When Cs_K in rhombohedral KLa2TaO6 (space group R3, No. 146) (1 in 4) is calculated with r2SCAN+D3(BJ), the substitution energy E_sub is 0.64 eV.

We ran HSE06 on Zr_Hf (site 2 of 3) in trigonal Hf3TaAl2C2 (space group P3m1, No. 156) (1 in 12) and found that its substitution energy E_sub is 0.01 eV.

We ran r2SCAN on P substituting for S (next to 1 Hf) in Ba2HfOS3 (space group Immm) (1 in 15) and found that its substitution energy E_sub is 3.13 eV.

When Bi_Sn (next to 3 Ag and 6 Lu) in trigonal LuAgSn (space group P31m, No. 157) (1 in 9) is calculated with BEEF-vdW (remark: doubtful: it includes the strain energy of another functional's geometry), the substitution energy E_sub is 0.56 eV.

When Au_Hf (15-fold site) in hexagonal Hf5Ge3 (space group P63/mcm, No. 193) (1 in 20) is calculated with OFR2 (remark: doubtful: it includes the strain energy of another functional's geometry), the substitution energy E_sub is 1.47 eV.

When Zn substituting for Ge in Ge2N2O (space group Cm) (1 in 12) is calculated with PBEsol (remark: doubtful: it relaxed to a cell whose proportions differ from the given one's by over 8%), the substitution energy E_sub is 4.23 eV.

We ran optPBE-vdW on Ga_Ge in tetragonal Y2CdGe2 (space group P4/mbm, No. 127) (1 in 12) (remark: doubtful: it includes the strain energy of another functional's geometry) and found that its substitution energy E_sub is 0.29 eV.

We ran SOGGA on Pd_Au (next to 2 Au and 10 Cu) in orthorhombic Au3Cu13 (space group Amm2, No. 38) (1 in 6) and found that its substitution energy E_sub is -0.30 eV.

We ran r2SCAN+rVV10+SOC on Pb_Se (site 2 of 2) in hexagonal gallium monoselenide (space group P-6m2, No. 187) (1 in 16) (remark: doubtful: it includes the strain energy of another functional's geometry) and found that its substitution energy E_sub is 2.90 eV.

We ran GAM on Se substituting for N in Zr3TiN (space group R-3m) (1 in 7) and found that its substitution energy E_sub is 3.11 eV.

When Pt_Ta (site 2 of 2) in orthorhombic TaIr (space group Pmma, No. 51) (1 in 12) is calculated with HSE06, the substitution energy E_sub is -0.19 eV.

When Ni_Pt (site 1 of 5) in tetragonal VPt14Zn (space group P4/mmm, No. 123) (1 in 28) is calculated with HSE06 (remark: doubtful: it includes the strain energy of another functional's geometry), the substitution energy E_sub is -1.34 eV.

We ran PBEsol on Hf substituting for Y in Y2ScAlN4 (space group C2/m) (1 in 8) and found that its substitution energy E_sub is -0.92 eV.

We ran PBEsol on Au_Pd in orthorhombic Hf2FePdCu2Al2 (space group Pmm2, No. 25) (1 in 4) and found that its substitution energy E_sub is 0.51 eV.

We ran SevenNet-l3i5 (machine-learned potential) on Sb_V (12-fold site) in tetragonal V3B2 (space group P4/mbm, No. 127) (1 in 18) and found that its substitution energy E_sub is 2.34 eV.

We ran PET-MAD-S 1.6 (machine-learned potential) on Zn_Mg in orthorhombic Mg2La3Au3Sn (space group Amm2, No. 38) (1 in 8) and found that its substitution energy E_sub is 0.23 eV.